[r2SCAN meta-GGA] sapphire (Al2O3): shear modulus = 165 GPa, Young's modulus (Y) = 407 GPa [expt.: shear modulus 160 GPa (ceramic, density 3.9 g/cm3), Young's modulus 390 GPa (99% Al2O3 ceramic)]
[BEEF-vdW] CClLa (No. 12), compare: mixture: BEEF-vdW formation energy = -1.383 eV per atom, Bayesian error estimate for the energy of formation (BEEF-vdW) = 0.148 eV per atom, spread in the energy relative to the mixture of competing phases = 24 meV atom⁻¹, fraction of ensemble samples in which its formation from the competing phases is energetically favourable = 45 %
[r2SCAN meta-GGA] FeGa(11-20) surface (No. 166): surface energy per unit area = 1.38 J/m²
[HSE06 hybrid DFT] H6Li2Pt (No. 225): computed smallest valence-to-conduction band separation at the same k-point = 5.63 eV
[HSE06 hybrid DFT] chalcopyrite CuAlS2 (I-42d): computed VBM–CBM gap = 3.17 eV [expt.: band gap 3.5 eV (chalcopyrite, 298 K)]
[r2SCAN+U] orthorhombic LuMnO3: shear modulus = 77 GPa, Young's modulus (Y) = 203 GPa
[PBEsol+DMFT at 600 K] α-Sr2VO4 (I4/mmm): magnetic-ion share of the DOS at whichever edge of that gap has the smaller share = 0.00 %
[r2SCAN meta-GGA] Y2Ir2O7 (Fd-3m): cell volume per atom = 11.9 A^3/atom